When Mg2Ti5ReN8 (Immm) is calculated with r2SCAN, the shear modulus is 180 GPa and the Young's modulus is 440 GPa. When Ac3AlO6 (Cmc2_1) is calculated with r2SCAN, the shear modulus is 43 GPa and the Young's modulus is 114 GPa. We ran r2SCAN on CaPd6Ag (P63/mmc) and found that its shear modulus is 33 GPa and its Young's modulus is 90 GPa. We ran r²SCAN+rVV10 on 2H-WS2 (P63/mmc) and found that its shear modulus is 43 GPa and its Young's modulus is 104 GPa. Experiment gives WS2 (P63/mmc) a Young's modulus of 302.4 GPa (monolayer). We ran r²SCAN+rVV10 on YAgHfTe4 (P2/m) and found that its shear modulus is 18 GPa and its Young's modulus is 45 GPa. When HgAl2Se2 (P-6m2) is calculated with r²SCAN+rVV10, the shear modulus is 14 GPa and the Young's modulus is 36 GPa. We ran r²SCAN+rVV10 on La4O4SeS2 (Amm2) and found that its shear modulus is 35 GPa and its Young's modulus is 92 GPa. When Mn3Pt4Al (P4/mmm) is calculated with r2SCAN, the shear modulus is 93 GPa and the Young's modulus is 238 GPa. When Pt2PdSn (P4/mmm) is calculated with r2SCAN, the shear modulus is 72 GPa and the Young's modulus is 192 GPa. When LiGe10MoTe8Se4 (P3m1) is calculated with r²SCAN+rVV10, the shear modulus is 26 GPa and the Young's modulus is 62 GPa. When Ti2ZnBi3 (P-4m2) is calculated with r2SCAN, the shear modulus is 47 GPa and the Young's modulus is 118 GPa. We ran r²SCAN+rVV10 on AlSi2C2N (P3m1) and found that its shear modulus is 171 GPa and its Young's modulus is 409 GPa.